## cubic Cu3MoO6 (Pa-3, cubic), double counting: following, kelvin: 600
r2SCAN+DMFT at 600 K results
magnetic-ion contribution to the states at the poorer edge of the DMFT gap (0 if there is no gap or a wide band sets it): 43 %

## tetragonal RbMnP (P4/nmm, tetragonal), double counting: following, kelvin: 600
PBEsol+DMFT at 600 K results
magnetic-ion contribution to the states at the poorer edge of the DMFT gap (0 if there is no gap or a wide band sets it): 0.00 %

## layered LiCoO2 (R-3m, rhombohedral), double counting: following, kelvin: 600
r2SCAN+DMFT at 600 K results
magnetic-ion contribution to the states at the poorer edge of the DMFT gap (0 if there is no gap or a wide band sets it): 0.00 %

## cubic perovskite SrTcO3, double counting: following, kelvin: 600
r2SCAN+DMFT at 600 K with no U on the anions results
magnetic-ion contribution to the states at the poorer edge of the DMFT gap (0 if there is no gap or a wide band sets it): 0.00 %

## tetragonal AgCl2 (I4_1/amd, tetragonal), double counting: following, kelvin: 600
r2SCAN+DMFT at 600 K results
magnetic-ion contribution to the states at the poorer edge of the DMFT gap (0 if there is no gap or a wide band sets it): 0.00 %

## triclinic Mg8Ni3Mn2O13 (P1, triclinic), double counting: following, kelvin: 600
PBEsol+DMFT at 600 K results
magnetic-ion contribution to the states at the poorer edge of the DMFT gap (0 if there is no gap or a wide band sets it): 30 %

## orthorhombic NiTe2O5 (Pnma, orthorhombic), double counting: following, kelvin: 600
r2SCAN+DMFT at 600 K results
magnetic-ion contribution to the states at the poorer edge of the DMFT gap (0 if there is no gap or a wide band sets it): 1 %

## tetragonal Sr3LaFe2Mo2O12 (P-4, tetragonal), double counting: following, kelvin: 600
PBEsol+DMFT at 600 K results
magnetic-ion contribution to the states at the poorer edge of the DMFT gap (0 if there is no gap or a wide band sets it): 0.00 %

## cubic ZrNi4Zn (F-43m, cubic), double counting: fixed, kelvin: 600
PBEsol+DMFT at 600 K with a fixed double counting results
magnetic-ion contribution to the states at the poorer edge of the DMFT gap (0 if there is no gap or a wide band sets it): 0.00 %

## tetragonal FeAl (P4/mmm, tetragonal), double counting: fixed, kelvin: 600
r2SCAN+DMFT at 600 K with a fixed double counting results
magnetic-ion contribution to the states at the poorer edge of the DMFT gap (0 if there is no gap or a wide band sets it): 0.00 %